## a-Si3N4 with an areal density of 4.3 per nm² for NH2 and 4.3 per nm² for NH, reaction N-H* + MoCl5 → N-MoCl4* + HCl at a full inhibitor layer of butylamine (bound by BuNH2 → C4H11N*; 1.7 per nm²), slab cell with a surface area of 1.16 nm²
r2SCAN+rVV10 results
remark: an unconfirmed saddle; one patch of a glass that a learned potential made; the slab has a lower form
reacting Mo-N distance at the transition state: 1.92 Å
reacting N-H distance at the transition state (shorter of two): 1.06 Å
reacting N-H distance at the transition state (longer of two): 2.69 Å
reacting Mo-Cl distance at the transition state: 3.39 Å
reacting H-Cl distance at the transition state: 2.08 Å